Calculated properties

HSE06 hybrid DFT predicts that the (110) surface of TaCuZn2 in P4/mmm (3.9 Å film) has a calculated E_gap of 0.00 eV.
HSE06 hybrid DFT predicts that the (010) face of Sc₄GaN₅ in Immm (6.7 Å film) has a calculated E_gap of 1.68 eV.
HISS predicts that Ca₄Pb₆As₆O₂₄BrCl in P-3 has a calculated E_gap of 5.21 eV.
r2SCAN meta-GGA predicts that a (100) thin film of TiPt₈ (about 8 Å thick, with Ni for the outermost Pt) has a calculated E_gap of 0.00 eV.
HSE12s predicts that the (10-10) face of Mg₂Ni₃In in P6₃/mmc (8.8 Å film) has a calculated E_gap of 0.00 eV.
r2SCAN+SOC gives the (11-20) face of BaZnGa in P6₃/mmc (8.7 Å film) a calculated E_gap of 0.00 eV.
DFT-LDA predicts that the (11-20) face of CuGe in P6₃/mmc (11.3 Å film) has a calculated E_gap of 0.00 eV.
HSE12 gives the (100) face of wurtzite-derived Mg₂SbN₃ (10.3 Å film) a calculated E_gap of 3.12 eV.
MS0 gives MgTaOs₂ in P4/mmm a calculated E_gap of 0.00 eV.
HSEsol gives W₄Mo₃ in C2/m a calculated E_gap of 0.00 eV.
RS-DDH gives In₆AlGa₃P₁₀ in C2 a calculated E_gap of 1.66 eV.
r2SCAN meta-GGA predicts that the (100) face of CaTl₂Br₄ in C2/m (12.2 Å film) has a calculated E_gap of 3.83 eV.
HISS gives a sheet of CoSb2O3Br2 in P-1 (2 layers) (remark: not the ground state) a calculated E_gap of 3.90 eV.
HSE06 hybrid DFT gives the (100) face of Zr₂Co₂Cu in P4/mbm (13.2 Å film) a calculated E_gap of 0.00 eV.
HSE06 hybrid DFT gives the (010) face of PtNi₅Al₆ in Cmmm (6.2 Å film) a calculated E_gap of 0.00 eV.
HISS gives the (0001) face of Cs₂ThI₆ in P-3m1 (13.7 Å film) a calculated E_gap of 4.48 eV.
HSE03 predicts that the (010) face of PdNi₂P in Cmcm (8.3 Å film) has a calculated E_gap of 0.00 eV.
GGA-PBEsol predicts that a (110) thin film of Pd₄AuCu (about 12 Å thick, with Ag for the outermost Au) has a calculated E_gap of 0.00 eV.
GGA-PBEsol gives the (100) face of HgS in P4₂/mnm (14.3 Å film) a calculated E_gap of 0.20 eV. As measured, bulk HgS (α (cinnabar, hexagonal), P3121) has a band gap of 2.0 eV.
HSE12s gives YP5 in P21/m a calculated E_gap of 0.65 eV.
HSE06 hybrid DFT gives the (010) face of TiIr in Cmcm (4.1 Å film) a calculated E_gap of 0.00 eV. Measurements on bulk TiIr (phase not stated) find a band gap of 0 eV (a metal, no gap).
EV93 predicts that the (010) face of Sc₂GaAlN₄ in C2/m (4.6 Å film) has a calculated E_gap of 0.84 eV.
GGA-PBEsol predicts that Sn₆Ge₂Te₅Se₃ in Immm has a calculated E_gap of 0.00 eV.
N12 gives the (010) face of Y₃Ru₂Ge₄ in C2/m (8.6 Å film) a calculated E_gap of 0.00 eV.